Within r2SCAN molecular dynamics, the recoil ejection of AlF from the surface of F-for-OH exchanged (5.4 nm⁻²) reconstructed amorphous Al₂O₃ with OH (kick along the outward normal to the group AlF as a whole, which has 2 Al-O and 2 Al-F bonds to the surface and whose Al lies 1.39 Å below the highest atom, 1.11 nm² cell at 0 K, one trajectory after a recoil of 12.31 eV, the departing fragment being the kicked atoms with any ligands that hung on them, less any that have broken away) (remark: a learned potential made the glass) is found to have a rise of the departing fragment (at 103.99 fs) of 3.51 Å and a rise of the departing fragment (at 139.99 fs) of 4.02 Å.
The recoil ejection of HfCl from the surface of monoclinic HfO₂(1̄11), starting from the bare surface, with 2 Cl put in place of O at 1.5 per nm² (kick along the outward normal to the group HfCl as a whole with ligands that it shared with its neighbours, which has 6 Hf-O, 1 Hf-Cl and 1 Cl-Hf bonds to the surface and whose Hf lies 2.49 Å below the highest atom, 1.31 nm² cell at 0 K, one trajectory after a recoil of 24.13 eV, the departing fragment being the kicked atoms with any ligands that hung on them, less any that have broken away) was studied in r2SCAN molecular dynamics, where its rise of the departing fragment (at 12.79 fs) equals 0.59 Å, its rise of the departing fragment (at 23.01 fs) equals 1.03 Å, its rise of the departing fragment (at 35.84 fs) equals 1.55 Å, its rise of the departing fragment (at 49.49 fs) equals 2.05 Å, its rise of the departing fragment (at 64.42 fs) equals 2.57 Å and its rise of the departing fragment (at 79.08 fs) equals 3.03 Å.